Calculations on the H-decorated V_O near the interface of SiO2 on the polar faces of 4H-polytype SiC (3.1 Å into the amorphous SiO2 from interface 1, the Si face, (0001), of 4H-SiC against SiO2) with r2SCAN (remark: one site in one model; a metastable level in HSE06; the passivant doesn't stay bonded at the defect; the same calculation in HSE06 missed its lab check) yield a trap energy E_T − E_V for the +3/+2 transition, with E_V of 4H-SiC of 0.14 eV.
With r2SCAN, we obtain for carbon substituted for silicon near the interface of Al2O3 with the (0001) face of 4H-SiC (0.6 Å into the 4H-SiC from interface 2, the C face, (000-1), of 4H-SiC against Al2O3, at a site bonded to 4 C) (remark: one site in one model; a metastable level in HSE06; includes a wider rearrangement of the stack; the same calculation in HSE06 missed its lab check) a trap energy E_T − E_V for the +2/-1 transition, with E_V of 4H-SiC of 1.06 eV, a trap energy E_T − E_V for the +1/0 transition, with E_V of 4H-SiC of 1.42 eV and a trap energy E_T − E_V for the 0/-1 transition, with E_V of 4H-SiC of 0.62 eV.